{"formula": "KTlCdSnSe4", "sg": "I222, orthorhombic", "xc": "PBEsol", "G_Hill [GPa]": 13.85, "polycrystalline Young's modulus (Hill) [GPa]": 35.29, "polycrystalline Poisson's ratio ν (Hill average)": 0.274, "speed of sound (longitudinal, polycrystalline) [km s⁻¹]": 2.720, "transverse elastic wave velocity in the polycrystal [km s⁻¹]": 1.518}
{"formula": "Sc4ZrN5", "sg": "I4/m, tetragonal", "xc": "r²SCAN+SOC", "calculated band-gap energy [eV]": 0.00}
{"formula": "Ca2Al3GaSe8", "sg": "Pm, monoclinic", "xc": "r²SCAN", "calculated Eg (direct) [eV]": 3.152}
{"formula": "NbMoCo", "sg": "Cm, monoclinic", "case": "at a pressure of 2.5 GPa", "xc": "r²SCAN", "longest Mo bond length in the first coordination shell [Å]": 3.074, "relative volume change [%]": -1.125}